First-principles data

- MnRhCoGe (F-43m): r²SCAN stiffness matrix element C12 161.9 GPa, stiffness matrix element C44 108.5 GPa, largest local magnetic moment (spin contribution) 3.610 μB, isotropic Poisson ratio (VRH) 0.320, longitudinal sound speed in the polycrystalline material 5.688 km/s, polycrystalline transverse sound velocity 2.929 km/s
- LiSmS$_2$ (R-3m): PBEsol stiffness matrix element C12 33.35 GPa, stiffness matrix element C13 27.36 GPa, stiffness matrix element C33 61.38 GPa, stiffness matrix element C44 20.94 GPa, largest local magnetic moment (spin contribution) 5.215 μB, isotropic Poisson ratio (VRH) 0.273
- MoCo$_2$Pt (P4/mmm): r²SCAN stiffness matrix element C12 159.7 GPa, stiffness matrix element C13 180.9 GPa, stiffness matrix element C33 278.4 GPa, stiffness matrix element C44 171.5 GPa, largest local magnetic moment (spin contribution) 1.289 μB, isotropic Poisson ratio (VRH) 0.289
- MnCo$_2$Al (Fm-3m): PBEsol stiffness matrix element C12 174.2 GPa, stiffness matrix element C44 167.9 GPa, largest local magnetic moment (spin contribution) 2.589 μB, isotropic Poisson ratio (VRH) 0.278, longitudinal sound speed in the polycrystalline material 6.987 km/s, polycrystalline transverse sound velocity 3.874 km/s
- MgCo2Ge (P4/mmm): PBEsol stiffness matrix element C12 69.49 GPa, stiffness matrix element C13 137.3 GPa, stiffness matrix element C33 195.5 GPa, stiffness matrix element C44 104.8 GPa, largest local magnetic moment (spin contribution) 0.070 μB, isotropic Poisson ratio (VRH) 0.286
- half-Heusler ErNiBi: PBEsol stiffness matrix element C12 39.23 GPa, stiffness matrix element C44 38.05 GPa, largest local magnetic moment (spin contribution) 2.622 μB, isotropic Poisson ratio (VRH) 0.259, longitudinal sound speed in the polycrystalline material 3.586 km/s, polycrystalline transverse sound velocity 2.045 km/s
- Heusler MnCo$_2$Si (Fm-3m): r²SCAN stiffness matrix element C12 176.9 GPa, stiffness matrix element C44 165.4 GPa, largest local magnetic moment (spin contribution) 3.168 μB, isotropic Poisson ratio (VRH) 0.269, longitudinal sound speed in the polycrystalline material 7.289 km/s, polycrystalline transverse sound velocity 4.095 km/s; vs experimental value: ordered moment 3.6 μB (L21, for Mn)
- SrCrO$_2$ (P4/mmm): PBEsol (remark: not the ground state) stiffness matrix element C12 138.6 GPa, stiffness matrix element C13 70.06 GPa, stiffness matrix element C33 131.7 GPa, stiffness matrix element C44 68.03 GPa, largest local magnetic moment (spin contribution) 2.519 μB, isotropic Poisson ratio (VRH) 0.263
- NbMnRuGa (F-43m): PBEsol stiffness matrix element C12 183.5 GPa, stiffness matrix element C44 117.9 GPa, largest local magnetic moment (spin contribution) 0.935 μB, magnetocrystalline anisotropy per atom (positive favours an easy axis over an easy plane) 0.000 meV per atom, magnetocrystalline anisotropy constant K (K > 0 for an easy axis) 0.000 MJ/m³, orbital moment of the most magnetic element 0.039 μB
- FeAg3 (Pm-3m): PBEsol (remark: not the ground state) stiffness matrix element C12 115.1 GPa, stiffness matrix element C44 23.93 GPa, largest local magnetic moment (spin contribution) 2.974 μB, isotropic Poisson ratio (VRH) 0.432, longitudinal sound speed in the polycrystalline material 3.813 km/s, polycrystalline transverse sound velocity 1.317 km/s
- CrFe$_2$Cu (I4/mmm): r²SCAN (remark: doubtful) stiffness matrix element C12 153.0 GPa, stiffness matrix element C13 79.68 GPa, stiffness matrix element C33 200.9 GPa, stiffness matrix element C44 104.8 GPa, largest local magnetic moment (spin contribution) 2.997 μB, isotropic Poisson ratio (VRH) 0.255
- FeB$_2$ (P6/mmm), constrained to the TaB$_2$ lattice: PBEsol stiffness matrix element C12 105.7 GPa, stiffness matrix element C13 10.12 GPa, stiffness matrix element C33 121.0 GPa, stiffness matrix element C44 9.67 GPa, largest local magnetic moment (spin contribution) 2.712 μB, isotropic Poisson ratio (VRH) 0.302